{"compound": "Sc2Ge2Se2S3", "space_group": "P3m1", "method": "LDA", "remark": "doubtful: it includes the strain energy of another functional's geometry", "energy relative to the composition-weighted average of Sc2Ge2Se5 and Sc2Ge2S5 in their P-3m1 forms [meV per atom]": 11.28}
{"compound": "Sc2Ge2Se3S2", "space_group": "P-3m1", "method": "rev-vdW-DF2", "energy relative to the composition-weighted average of Sc2Ge2Se5 and Sc2Ge2S5 in their P-3m1 forms [meV per atom]": 14.99}